Simulation summary

PBEsol on HSE06 geometries predicts that the complex formed by a hafnium atom occupying a zirconium lattice site and a magnesium atom occupying a zirconium lattice site in m-O2Zr (charge -1, spin 1/2, about C1 symmetry, nucleus: Zr with 7 O at 2.05 to 2.26 Å, 4.73 Å from the atom with the most spin) (remark: this charge is never the stable one; the isotropic part lacks core polarization) has an axial ⁹¹Zr hyperfine coupling b (A∥ = a + 2b) of -0.96 MHz. PBEsol on HSE06 geometries gives Ta on Hf's site next to interstitial O in HfZrO4 (space group Pc) (polar orthorhombic phase, Hf and Zr in alternate (001) planes, charge -2, spin 1/2, about C1 symmetry, nucleus: Zr with 7 O at 2.03 to 2.30 Å, 3.42 Å from the atom with the most spin) (remark: hardly checked against measurements for such a metal; the isotropic part lacks core polarization) an axial ⁹¹Zr hyperfine coupling b (A∥ = a + 2b) of -0.06 MHz.